{"compound": "Ti4InN2S", "space_group": "#187", "system": "Tl_{In}, 1 in 4", "method": "r²SCAN", "density of states N(E) averaged over approximately EF ± 0.4 eV [states/eV per atom]": 0.489}
{"compound": "dinickel germanide (Ni2Ge)", "space_group": "#194", "system": "Al_{Ni} (14-fold site), 25% Al", "method": "SCAN", "density of states N(E) averaged over approximately EF ± 0.4 eV [states/eV per atom]": 0.334}
{"compound": "Pd5Ag", "space_group": "P4/mmm", "system": "neutral Pd vacancy (site 2 of 3), 54-atom cell", "method": "HSE", "density of states N(E) averaged over approximately EF ± 0.4 eV [states/eV per atom]": 0.975}
{"compound": "ZrWGe", "space_group": "#62", "system": "neutral He_{i}, 24-atom cell", "method": "GGA-PBEsol", "density of states N(E) averaged over approximately EF ± 0.4 eV [states/eV per atom]": 0.424}
{"compound": "PtTe5", "space_group": "P2/m", "method": "r²SCAN", "density of states N(E) averaged over approximately EF ± 0.4 eV [states/eV per atom]": 0.277}
{"compound": "MoRu2Ni", "space_group": "P4/mmm", "method": "GGA-PBEsol", "density of states N(E) averaged over approximately EF ± 0.4 eV [states/eV per atom]": 0.840}
{"compound": "Ta5W2CN6", "space_group": "#156", "system": "Nb_{Ta} (site 3 of 5), 20% Nb", "method": "HSE", "density of states N(E) averaged over approximately EF ± 0.4 eV [states/eV per atom]": 0.236}
{"compound": "RuCo2CuAl4", "space_group": "#166", "system": "neutral V_{Al} (next to 4 Co, 3 Cu and 1 Ru), 32-atom cell", "method": "optPBE-vdW", "density of states N(E) averaged over approximately EF ± 0.4 eV [states/eV per atom]": 0.554}
{"compound": "A15 Mo3Pt", "system": "Pd_{Mo}, 8.33% Pd", "method": "optB88-vdW", "remark": "doubtful", "density of states N(E) averaged over approximately EF ± 0.4 eV [states/eV per atom]": 0.898}
{"compound": "Cu3Pd3Au6In4", "space_group": "#69", "method": "r²SCAN", "remark": "doubtful", "density of states N(E) averaged over approximately EF ± 0.4 eV [states/eV per atom]": 0.332}
{"compound": "Ta16Ru2C9", "space_group": "R3m", "system": "far pair", "method": "DFT-LDA", "density of states N(E) averaged over approximately EF ± 0.4 eV [states/eV per atom]": 0.418}
{"compound": "Heusler MnCo2Ge", "system": "Nb_{Mn}, 1 in 8", "method": "r²SCAN", "density of states N(E) averaged over approximately EF ± 0.4 eV [states/eV per atom]": 0.285, "DOS spin polarization near EF [%]": 75.72, "total spin moment ms of the cell [μB]": 38.01, "max. atomic spin moment ms [μB]": 3.356}
{"compound": "B2 PdAl", "space_group": "Pm-3m", "system": "Ga substituting for Pd, 12.5% Ga", "method": "GGA-PBEsol", "density of states N(E) averaged over approximately EF ± 0.4 eV [states/eV per atom]": 0.271}
{"compound": "Sr2MgPd4Si3", "space_group": "#115", "method": "HSEsol", "density of states N(E) averaged over approximately EF ± 0.4 eV [states/eV per atom]": 0.398}
{"compound": "Co4AsSb3", "space_group": "#25", "system": "Ga_{Sb} (site 2 of 3), 1 in 12", "method": "GGA-PBEsol", "density of states N(E) averaged over approximately EF ± 0.4 eV [states/eV per atom]": 0.714}
{"compound": "Ni2AuIn", "space_group": "#123", "system": "Cu_{Au}, 1 in 8", "method": "DFT-LDA", "remark": "doubtful: the average over energy may be far from the value at the Fermi level itself, and can even change the other way", "density of states N(E) averaged over approximately EF ± 0.4 eV [states/eV per atom]": 0.590}